Crystal	Symmetry	Theory	Remark	Result
crystal of ZnTe grown at anion share 0.5 and a temperature of 700 °C, with arsenic doping of 10^19.25 per cm³	-	r2SCAN	-	log₁₀(p/cm⁻³) 19.25; acceptor level E_A 0.0447 eV; chemical-potential supersaturation -0.222 eV
solute Tl in host Cu (T = 500 °C, +0.4 GPa applied)	-	PBEsol	positive pressure is hydrostatic tension	barrier for the solute jump into a neighboring vacancy 0.293 eV; relaxation volume V_rel of the solute atom 11.5 Å³; ν_0 2.31 THz
Eu2NBr	R-3m, no. 166	r2SCAN	-	ρ_calc 7.35 g/cm^3; signed distance to the hull of all other phases (positive above) -61 meV atom⁻¹; cohesive energy 4.23 eV atom⁻¹; total DOS at the Fermi energy 0.58 per eV per atom
MgCu	Pm-3m	r2SCAN	-	volume per atom 15.2 A^3/atom
(110) InP substrate covered with 3 atomic planes of MgS followed by La	-	LDA	-	electron barrier height 0.127 eV; ideal work of separation 1.34 J m⁻²
LaCe intermetallic	P4/nmm, no. 129	PBE	-	net magnetization 0.00 μ_B/atom
Ir2TiSn intermetallic	Fm-3m, no. 225	r2SCAN	-	formation energy per atom -0.45 eV atom⁻¹
Mo2O11P2	P21/m, no. 11	r2SCAN+rVV10	-	formation energy per atom -2.20 eV atom⁻¹